Calculated properties

LAK on r2SCAN geometries predicts that an O atom (neighbours Ga at 1.82 Å (which has 3 O), Zn at 1.96 Å (4 O), In at 2.19 Å (5 O); 1.95 Å from the defect) at an O vacancy (charge +1; the missing O was bonded to 3 Ga; nearest metals Ga at 1.9 Å, Ga at 1.9 Å, Ga at 2.2 Å, Ga at 2.9 Å and Zn at 3.4 Å) in amorphous InGaZnO4 cooled from the melt at 3 K/ps (remark: not checked against measurements; a learned potential made the glass; this form is never the stable one in HSE06) has an isotropic ¹⁷O hyperfine coupling of -33.4 MHz, a principal ¹⁷O hyperfine value (smallest in size) of -20.3 MHz, a principal ¹⁷O hyperfine value (middle in size) of -21.0 MHz and a principal ¹⁷O hyperfine value (largest in size) of -58.8 MHz.